At the optPBE-vdW level, Hf₂TaCu (P4/mmm, tetragonal) shows a formation energy of 0.0 eV per atom.
According to DFT (LDA), PdPtNiSi₃ (R3m, rhombohedral) (remark: doubtful: it includes the strain energy of another functional's geometry) has a formation energy of -0.4 eV per atom.
At the MS0 level, GaAlPSb (Pmm2, orthorhombic) shows a formation energy of -0.3 eV per atom.
According to MACE-MPA-0 (machine-learned potential), ordered Zr₀.₅Hf₀.₅Ru (Fm3̄m, cubic) has a formation energy of -0.7 eV per atom.
According to RPA@r2SCAN, ZrTaTi₂ (Fm3̄m, cubic) has a formation energy of 0.2 eV per atom.
At the DFT (r2SCAN) level, HgMg₃Te₂Se₂ (Cmm2, orthorhombic) shows a formation energy of -1.0 eV per atom.
According to DFT (LDA), Hg₂SiTe₄ (I4̄2m, tetragonal) has a formation energy of -0.1 eV per atom.
According to SevenNet-0 (machine-learned potential), NiIr₇ (Fm3̄m, cubic) has a formation energy of 0.0 eV per atom.